Q: What does SevenNet-l3i5 (machine-learned potential) give for GeCSi2O8 in P3 (remark: doubtful: the cell and its end members may not have kept one structure)?
A: The energy of mixing from GeSiO4 and CSiO4 in the P321 structure is -71.19 meV/atom.